DFT results

| formula | space group | method | calculated direct band gap [eV] |
|---|---|---|---|
| Pb4Sn2Te3Se3 | C2/m, no. 12 | DFT (r2SCAN) | 0.403 |